Computed values

Q: What does RPBE ΔSCF on r²SCAN+rVV10 geometries give for a Ti atom (in C7H13N2Ti; bonded to 2 N and 5 C, and to N of the surface) of the adsorbed product of the step N-Ti(C5H5)(NMe2)2* + NH3 → N-Ti(C5H5)(NH2)(NMe2)* + HNMe2 (earlier: TiCp(NMe2)3 binds at N-H and loses NMe2 as HNMe2) on TiN(111), with a full layer of NH in the places of the next N (coverage 1.08 per nm²) (remark: its lab check passed, but had no case like this; an idealized termination; its calibration, in a metal, may not carry over; the product may have lower forms; less sure for a transition metal in a compound)?
A: The core-level Ti 2p3/2 binding energy (from the Fermi level, calibrated to one measured line) is 455.66 eV.

Task: estimate the RPBE ΔSCF on r²SCAN+rVV10 geometries result for a surface Ti atom (bonded to 9 Ti, and to O and Ru of the adsorbate; 0.2 Å below the adsorbate-free surface's top heavy atom; one of 2 alike) beside reacted RuO4 (split into ORu (on Ti) and 3 × O (on Ti)) on adsorbate-free Ti (0001) facet (adsorption density 0.84 nm⁻²) (remark: its lab check passed, but had no case like this; other products may be lower).
Answer: core-level Ti 2p3/2 binding energy (from the Fermi level, calibrated to one measured line) 453.67 eV and core-level Ti 2p3/2 binding-energy shift (relative to the substrate's own line) -0.07 eV

Task: estimate the HSE06 ΔSCF on r²SCAN+rVV10 geometries result for a surface Ti atom (bonded to 5 O, and to O of the adsorbate; 1.6 Å below the adsorbate-free surface's top heavy atom; Ti-O 1.69 to 2.60 Å, Ti-adsorbate O 2.02 Å) beside the adsorbed product of the step OH* + MeSO3H → O3SMe* + H2O on hydroxylated anatase TiO2(001), with 4.7 terminal OH per nm² (coverage 0.78 per nm²) (remark: its lab check passed, but had no case like this; the real surface's full reconstruction is left out; its calibration, in a metal, may not carry over; the product may have lower forms; less sure for a transition metal in a compound).
Answer: core-level Ti 2p3/2 binding energy (from the vacuum level of the adsorbate-free surface, calibrated to one measured line) 463.41 eV